Simulation summary

crystal; space group; system; theory; remark; calculated E_LUMO − E_HOMO [eV]
HfSiC2; R3m; neutral interstitial carbon (C(i)), +2.25% biaxial epitaxial strain on (0001) (ordered-phase indexing), 28-atom simulation cell; HSE06@PBE; -; 0.704
SnZrSe4; -; tin-site indium (In(Sn)) in a sheet, 1 in every 6 substituted; GGA-PBE; -; 0.000
ordered Mg0.5Zn0.5O; R3m; zinc-site nickel (Ni(Zn)), 1 in every 7 substituted; GGA-PBE; doubtful; 0.351
HgPbS2; R3m; sulfur-site arsenic (As(S)) (3-fold site), 25% As-doped; r²SCAN; -; 0.000